{"formula": "hexagonal YMn6SnGe5", "sg": "P-6m2", "xc": "DFT (PBEsol)", "net moment [μB/atom]": 0.90}
{"formula": "rhombohedral V3Sb2", "sg": "R-3m", "xc": "MS2", "remark": "doubtful: it includes the strain energy of another functional's geometry", "energy of formation [eV/atom]": -0.26}